When gaseous CuF(NH2) (name: amidofluorocopper) is calculated with ωB97X-D3(BJ), the Cu–F distance is 1.752 Å, the Cu–N distance is 1.760 Å and the F-Cu-N bond angle is 180 degrees.